Simulation summary

With r²SCAN+rVV10, we obtain for O-covered buckled-dimer Si0.5Ge0.5(100)-p(2×2) (1.6 O per nm², starting from the bare surface) (1.23 nm² cell) (remark: a rebuilt layer, which a real surface needn't reach; from a provisional projection; one random arrangement of the alloy) an average O-Si ICOHP for added O bonded to 3 Si (at least one of them more than 0.6 Å above the O) of -5.74 eV and a mean oxygen–silicon bond order from ICOBI for added oxygen that is 3-fold coordinated by silicon and sits over 0.6 Å below at least one of those atoms of 0.55.